Simulation summary

When orthorhombic TaNbW₂ (Imm2) is calculated with MACE-MPA-0 (machine-learned potential), the ΔE_f is -0.08 eV atom⁻¹.
When Zn4Cd2Te5Se (Cm) is calculated with PET-MAD-S 1.6 (machine-learned potential), the ΔE_f is -0.61 eV atom⁻¹.